Calculated properties

Within binary-encounter-Bethe (BEB) theory on Hartree-Fock orbitals with an ωB97M-V threshold, gaseous SeOBr2 (name: dibromooxoselenium) (remark: this method missed its lab check) is found to have a σ_max (total electron-impact ionization) of 11.9 Å².
Vacancy-mediated migration of K in AlSc (Pm3̄m, no. 221) (Sc-site substitutional–vacancy pair, vacancy also on the Sc site) was studied in optB86b-vdW on r2SCAN geometries (remark: not checked against measurements; may not be converged with the cell's size), where its solute–vacancy binding enthalpy at 0 K (positive when the pair is bound) equals 0.16 eV.